Simulation summary

## NiAs-type PtSn in P63/mmc, at 600 K
r2SCAN results
median mean free path of heat-carrying phonons: 17 nm
median speed of heat-carrying phonons: 1.7 km/s
thermal-conductivity-weighted median phonon lifetime: 7.0 ps

## lead arsenite in P21/c, at 300 kelvin
r2SCAN results
median mean free path of heat-carrying phonons: 17 nm
median speed of heat-carrying phonons: 1.3 km/s
thermal-conductivity-weighted median phonon lifetime: 14 ps

## scheelite-type silver perrhenate, at 300 kelvin
r2SCAN results
median mean free path of heat-carrying phonons: 2.0 nm
median speed of heat-carrying phonons: 1.3 km/s
thermal-conductivity-weighted median phonon lifetime: 1.7 ps

## Cu2HgSnTe2S2 in Fmm2, at 300 kelvin
r²SCAN+rVV10 results
median mean free path of heat-carrying phonons: 9.6 nm
median speed of heat-carrying phonons: 1.4 km/s
thermal-conductivity-weighted median phonon lifetime: 8.1 ps

## Cs2Mn3Se4 in Ibam, at 300 kelvin
r²SCAN+rVV10 results
median mean free path of heat-carrying phonons: 16 nm
median speed of heat-carrying phonons: 1.5 km/s
thermal-conductivity-weighted median phonon lifetime: 11 ps

## ZnIrSbO6 in P42nm, at 300 kelvin
r2SCAN results
median mean free path of heat-carrying phonons: 75 nm
median speed of heat-carrying phonons: 3.3 km/s
thermal-conductivity-weighted median phonon lifetime: 18 ps

## SrV4O9 in P4/n, at 600 kelvin
r²SCAN+U results
median mean free path of heat-carrying phonons: 21 nm
median speed of heat-carrying phonons: 3.1 km/s
thermal-conductivity-weighted median phonon lifetime: 6.1 ps

## orthorhombic barium metaniobate in C2221, at 300 kelvin
r2SCAN results
median mean free path of heat-carrying phonons: 13 nm
median speed of heat-carrying phonons: 2.5 km/s
thermal-conductivity-weighted median phonon lifetime: 5.4 ps

## Ca2In2S5 in P-3m1, at 600 K
r²SCAN+rVV10 results
median mean free path of heat-carrying phonons: 17 nm
median speed of heat-carrying phonons: 2.2 km/s
thermal-conductivity-weighted median phonon lifetime: 7.7 ps

## YZnF5 in C2/c, at 300 kelvin
r2SCAN results
median mean free path of heat-carrying phonons: 4.9 nm
median speed of heat-carrying phonons: 2.8 km/s
thermal-conductivity-weighted median phonon lifetime: 1.6 ps

## rhombohedral LaAlO3 in R-3c, at 300 K
r2SCAN results
median mean free path of heat-carrying phonons: 4.1 nm
median speed of heat-carrying phonons: 3.7 km/s
thermal-conductivity-weighted median phonon lifetime: 1.1 ps

## K3AsSe3 in P213, at 300 kelvin
r²SCAN+rVV10 results
median mean free path of heat-carrying phonons: 8.6 nm
median speed of heat-carrying phonons: 1.5 km/s
thermal-conductivity-weighted median phonon lifetime: 5.1 ps

## ScIn3S6 in R3, at 300 kelvin
r2SCAN results
median mean free path of heat-carrying phonons: 57 nm
median speed of heat-carrying phonons: 2.4 km/s
thermal-conductivity-weighted median phonon lifetime: 19 ps

## 4H-germanium in P63/mmc, at 300 kelvin
r2SCAN results
median mean free path of heat-carrying phonons: 230 nm
median speed of heat-carrying phonons: 2.8 km/s
thermal-conductivity-weighted median phonon lifetime: 94 ps

## lithium cobalt phosphate in C2/c, at 600 kelvin
r²SCAN+U results
median mean free path of heat-carrying phonons: 10 nm
median speed of heat-carrying phonons: 3.6 km/s
thermal-conductivity-weighted median phonon lifetime: 2.6 ps

## Cu3Nb2O8 in P-1, at 300 kelvin
r2SCAN results
median mean free path of heat-carrying phonons: 40 nm
median speed of heat-carrying phonons: 2.9 km/s
thermal-conductivity-weighted median phonon lifetime: 12 ps